Simulation summary

formula  symmetry  method  remark  enthalpy of mixing ΔH$_{mix}$ from the P4/nmm end members BaHAt and BaHCl [meV/atom]
Ba$_{4}$H$_{4}$At$_{3}$Cl  I4mm  hybrid DFT (HSE06)  doubtful: it includes the strain energy of another functional's geometry  20.39
Ba$_{4}$H$_{4}$AtCl$_{3}$  I4mm  hybrid DFT (HSE06)  doubtful: it includes the strain energy of another functional's geometry  39.88